First-principles data

We ran r²SCAN on a Ga atom (bonded to 4 O; to 5 O without the defect; 2.35 Å from the defect) at an O vacancy (charge +2; the missing O was bonded to 3 Ga and 1 Zn; nearest metals Ga at 2.1 Å, Zn at 2.3 Å, Ga at 2.4 Å, Ga at 2.4 Å and Ga at 3.1 Å) in amorphous InGaZnO4 of low density (5.53 g/cm³) (remark: such values missed their lab check; a learned potential made the glass) and found that its ⁷¹Ga C_Q is -16.9 MHz and its electric field gradient asymmetry parameter is 0.88.

We ran HISS on a Si vacancy with added 2 H near the interface of SiO2 on 4H-SiC(11-20) (interface 1, depth 2.3 Å on the 4H-SiC side) (remark: one site in one model; the defect moves or rebonds away from this site; a broken-symmetry spin state; not checked against measurements) and found that its ΔE$_{pass}$ (molecular H$_2$ reference, E$_F$ at 4H-SiC midgap, negative if exothermic) is -2.62 eV.

When an O atom (in C6H21HfN3O4Ta; bonded to H and Ta; donating an H bond to O; one of 3 alike) of the adsorbed product of the step Ta-O-H* + Hf(NMe2)4 → Ta-O-Hf(NMe2)3* + HNMe2 (earlier: TaCl5 binds at O-H and loses Cl as HCl, then H2O replaces the grafted group's Cl with OH, releasing HCl (four times)) on hydroxylated α-cristobalite SiO$_2$(101) (single silanols, 4.9 OH/nm²) (coverage 0.61 × 10¹⁴ cm⁻²) is calculated with r²SCAN on r²SCAN+rVV10 geometries (remark: the product may have lower forms), the atoms-in-molecules (AIM) charge on O in the ground state is -1.22 e, the net Bader charge of the core-ionized oxygen atom, core-hole charge included is -0.83 e, the change in adsorbate Bader electron population from the ground state to the core-hole state (overestimates electron transfer) is 0.16 and the max–min spread in initial-state O 1s chemical shifts among like atoms is 0.09 eV.

When the reaction Hf(NMe2)4 → Hf(NMe2)3* + NMe2* (Hf(NMe2)4 = tetrakis(dimethylamido)hafnium) at a full inhibitor layer of CF3COOH (bound by CF3COOH → C2O2F3* + ½ H2; 6.3 per nm²) on bare ruthenium(0001) (lateral cell area: 1.57 nm²) is calculated with r²SCAN+rVV10 (remark: not checked against measurements; from a constrained structure, not a true saddle; the adsorbed precursor is ionized, so this holds only at about one per cell; the inhibitors move aside, over an unknown barrier), the E$_{TS}$ − E$_{IS}$, with the adsorbed state as initial state (IS) is 5.89 eV.

When Al-substituted Pbca HfO$_2$ (antipolar orthorhombic), Al/(all cations) = 6.25%, compensating O vacancy site fraction = 1.56% (ε$_{xx}$ = ε$_{yy}$ = +2% referred to the polar phase's (001) plane, this phase's own lowest-energy orientation, one SQS realization, Hf$_{30}$Al$_2$O$_{63}$) is calculated with DFT-LDA (remark: not checked against measurements), the energy difference from the polar Pca2_1 film, E − E$_{film}$(Pca2_1) is -4.2 meV per formula unit.

We ran PBEsol ΔSCF on r²SCAN+rVV10 geometries on a C atom (in C14H17Ru; bonded to 3 C, and to Ir of the surface) of reacted Ru(EtCp)2 (split into C14H17Ru (on Ir) and H (on Ir)) on clean (111) surface of iridium (coverage 0.98 × 10¹⁴ cm⁻²) (remark: not checked against measurements; other products may be lower) and found that its core-level C 1s binding-energy shift (relative to C bonded to 3 C and Ru in gaseous Ru(EtCp)2, after adding the adsorbate-free surface's work function) is 0.02 eV.

We ran rev-vdW-DF2 on a single Cl atom adsorbed on the pristine β-Mo$_2$N(001) surface (remark: not checked against measurements) and found that its energy of adsorption from the free atom (negative for stable adsorption) is -4.147 eV.

When wurtzite-structure AlN containing 16.7 at.% gallium and 16.7 at.% yttrium relative to total cations (σ = 0, single SQS configuration, Al$_{32}$Ga$_8$Y$_8$N$_{48}$) is calculated with r²SCAN (remark: the same calculation in r2SCAN+rVV10 missed its lab check), the high-frequency dielectric constant perpendicular to the c axis is 4.91 and the ε∞ (E ∥ c) is 5.01.

When polar orthorhombic (Pca21) ZrO2 with Gd on 6.25% of the cation sites and F on 3.12% of the anion sites (stress-free, one quasi-random Zr30Gd2O62F2 cell, single domain, axis 1 the long one and 3 along the polarization as counted from fluorite) is calculated with GGA-PBEsol (remark: not checked against measurements), the C44 is 77 GPa, the C55 is 78 GPa and the C66 is 111 GPa.

When anatase TiO2 with 1 La for Ti and 1 interstitial Li in 8 formula units (lowest arrangement found, stress-free, space group P1, the ideal anatase cell's axes a ≤ b) is calculated with DFT-LDA (remark: the same calculation in r2SCAN+rVV10 missed its lab check; the cell is polar, so this may be a frozen ferroelectric's response), the soft-mode frequency ω$_s$ in the a direction is 232 1/cm, the soft phonon frequency for polarization along b is 209 1/cm, the frequency of the soft mode polarized along c is 274 1/cm, the relative contribution of the soft mode to the lattice dielectric constant along a is 0.15, the soft-mode fraction of the ionic dielectric constant along b is 0.25 and the ratio of the soft-mode dielectric strength to the ionic permittivity along c is 0.11.

We ran ωB97M-V//ωB97X-D3(BJ) on the gas-phase ion-pair formation e⁻ + NsBu2 → CH3CHNCH(CH3)CH2CH3⁺ + C2H5⁻ + e⁻ (parent molecule: di-sec-butylaminyl radical) (remark: not checked against measurements) and found that its minimum energy thermochemically required for the reaction at 0 K is 9.41 eV.

When the reaction N-H* + Si3H8 → N-SiH2(SiH3)* + SiH4 on a-Si$_3$N$_4$ with an areal density of 4.3 per nm² for NH$_2$ and 4.3 per nm² for NH (lateral cell area 1.16 nm², under 10 Pa of gas) is calculated with transition-state theory on optB88-vdW//r²SCAN+rVV10 (remark: not checked against measurements; its edge-sharing tetrahedra may be unusually reactive; one patch of a glass that a learned potential made; other bonds change too; the slab has a lower form), the Arrhenius-form activation energy for release of the gaseous product from the surface at 250 °C is 0.27 eV and the common logarithm of k$_{des}$ in s⁻¹ for the volatile product at 250 °C is 12.1.

We ran transition-state theory on r²SCAN+rVV10 on the reaction Hf(NO3)4 → HfN4O12* (with its ring open) at a full inhibitor layer of acetic acid (bound by AcOH → C2H3O2* + ½ H2; 7.4 per nm²), less one molecule per cell, on bare W(110) (1.48 nm² cell, gas at 10 Pa) (remark: not checked against measurements; a higher saddle may lie on the way; an unconfirmed saddle; the inhibitors move aside, over an unknown barrier; with estimated vibrations) and found that its log10(k$_{rev}$/s⁻¹) at 250 °C is 1.7 and its log10 of the reactive sticking probability at 250 °C is 0.0.

When the electron-attachment-induced fragmentation of vapor-phase ReS₃ into ReS₂⁻ and neutral S is calculated with PBE0-D3(BJ)//ωB97X-D3(BJ) (remark: not checked against measurements), the minimum energy thermochemically required for the reaction at 0 K is 2.44 eV.

We ran rev-vdW-DF2 on outward diffusion of H at the ferromagnetic Co(0001) surface (H_sub → H_ads at 2.1 atoms nm⁻², minimum-energy sites, subsurface site taken within the first 2.15 Å) and found that its overall classical barrier height (ZPE excluded) is 0.16 eV, its zero-point energy (ZPE) contribution to the activation barrier is 0.03 eV and its frequency factor at 300 °C is 9.1e+12 s⁻¹.

We ran r²SCAN with HSE06 band edges on hafnium at the aluminum position ($\mathrm{Hf_{Al}}$) in aluminium arsenide (best-case growth conditions for incorporation, μ_Hf = -1.23 eV and μ_Al = -0.18 eV with the elemental standard states as zero) (remark: not checked against measurements) and found that its formation energy E$_f$ of the defect with charge +1 for a Fermi level at the top of the valence band is 0.75 eV, its formation energy E$_f$ of the defect with charge -1 for a Fermi level at the top of the valence band is 5.03 eV and its ΔH$_f$ (E$_F$ = E$_{VBM}$ + E$_g$/2) is 1.80 eV.

We ran CCSD(T)//ωB97X-D3(BJ) on the gas-phase dissociative electron attachment e⁻ + AsMe2 → AsMe + CH3⁻ (remark: not checked against measurements) and found that its minimum energy thermochemically required for the reaction at 0 K is 2.43 eV.

We ran rev-vdW-DF2 on solid Ag(C10H22O5)(hfac) (C10H22O5 has SMILES COCCOCCOCCOCCOC) (molecular crystal, space group P21/c, 4 formula units per primitive cell) and found that its average silver–oxygen bond length is 2.494 Å, its minimum intermolecular O–H distance is 2.42 Å, its shortest intermolecular d(H···H) is 2.17 Å, its minimum intermolecular F–H distance is 2.51 Å and its minimum intermolecular Ag–C distance is 3.76 Å.

When O interstitial in an amorphous In-Zn mixed oxide (In:Zn = 2:1 by moles of metal) (at a site where it rests at charge 0 as a peroxide ion, with O bonded to In at 2.20 Å, In at 2.26 Å, and O bonded to In at 2.18 Å, In at 2.26 Å, In at 2.31 Å, Fermi level at the conduction band minimum, against ½O2) is calculated with DD-PBE0 (remark: a learned potential made the glass; not checked against measurements, and a related check on crystals missed; one site in one model), the defect formation energy, q = 0 is 0.74 eV and the defect formation energy, q = -2 is -0.46 eV.

We ran PBEsol on rescaled r²SCAN geometries on O bound to the Mo vacancy in trimolybdenum silicide (space group Pm$\bar{3}$n, no. 223) (remark: not checked against measurements) and found that its log10 of the vacancy concentration per host atom required to trap 50% of the O at 100 °C is -29.8, its log10 of the vacancy concentration per host atom required to trap 50% of the O at 400 °C is -16.8 and its log10 of the vacancy concentration per host atom required to trap 50% of the O at 800 °C is -10.8.

When an O atom (neighbours Ga at 1.85 Å (which has 4 O), Zn at 1.99 Å (4 O), In at 2.07 Å (4 O); 2.1 Å from the defect) at an O vacancy (charge +2; the missing O was bonded to 2 In and 1 Zn; nearest metals In at 2.5 Å, In at 2.5 Å, Zn at 2.6 Å, Ga at 2.7 Å and Ga at 3.4 Å) in amorphous phase of In-Ga-Zn-O with 2:1:1 cation stoichiometry is calculated with LAK ΔSCF on r²SCAN geometries (remark: not checked against measurements; a learned potential made the glass; without the cell's charged background, about 0.2 eV higher per unit of positive charge), the ΔBE(O 1s) relative to the O mean in the defect-free film is 0.68 eV.

When the gas-phase dissociative electron attachment e⁻ + AlMe(NH3) → Al(NH3)⁻ (as loosely held pieces) + CH3 is calculated with B2GP-PLYP-D3(BJ)//ωB97X-D3(BJ) (remark: not checked against measurements), the minimum energy thermochemically required for the reaction at 0 K is 2.88 eV.

We ran ωB97M-V//ωB97X-D3(BJ) on H⁻ production by DEA to gas-phase ZnH(CF$_3$) with Zn(CF$_3$) as the neutral fragment (remark: not checked against measurements) and found that its minimum energy thermochemically required for the reaction at 0 K is 2.62 eV.

We ran ωB97M-V/C-PCM//B3LYP-D4 on the B(OH)$_2$-OSi(OH)$_3$ + H$_3$PO$_4$ reaction in water (B–O cleavage, borosilicate glass cluster model) (2 additional explicit water molecules, 1 M etchant, associative mechanism) (remark: this method missed its lab check; the change with temperature is unreliable) and found that its log10 of the pseudo-first-order Eyring rate constant per bond in s⁻¹ at 80 °C and 1 mol/L etchant is 3.1 and its log10 of the pseudo-first-order Eyring rate constant per bond in s⁻¹ at 160 °C and 1 mol/L etchant is 3.0.